First-principles data

Crystal & Symmetry & System & Functional & Remark & Result \\
\hline
Cd2Zn5Se7 & R3m & - & PBEsol & - & harmonic average of the effective mass of holes over crystal directions 0.231 m_e \\
ZrGeSi4N8 & I-4 & - & HSE06 & doubtful: the cell is unstable against strain in DFT & C11 174.0 GPa; C12 380.6 GPa; C13 182.1 GPa; C33 220.5 GPa; C44 129.3 GPa \\
Pb2SeTe & Imma & - & GFN1-xTB (tight binding) & - & cell volume per atom 28 Å³ per atom \\
CdPb3Zn4Se8 & P3m1 & - & r2SCAN & - & average electron effective mass 0.94 m_e \\
Cs2AgAuCl6 & I4/mmm & - & PBEsol & - & average electron effective mass 0.27 m_e \\
Cu4Ag2Al9 & C2/m & - & r2SCAN & - & smallest first-neighbour distance of copper 2.578 Å; d_max from Cu to its first coordination shell 2.960 Å \\
Ca7Bi3O2 & I4/mmm & +1.6% biaxial strain in the (001) plane & HSEsol & - & calculated band gap 0.0 eV \\
Sr2GeTe4 & P21/m & - & PBEsol & - & cell volume per atom 34 Å³ per atom \\
ScBi3Se4Te2 & Cm & - & B3LYP & - & calculated lowest direct band-gap energy E_dir 1.439 eV \\
PbHgS2 & C2/m & - & PBEsol & - & DOS near E_F (about ±0.2 eV) 0.104 states/eV per atom \\
FeCo3 & Pm-3m & - & v2-sregTM & - & total magnetic moment per atom 1.9 μ_B/atom \\
Ba2CuSi2O7 & P-421m & P = 6 GPa & r2SCAN & - & total magnetic moment per atom 0.1 μ_B/atom \\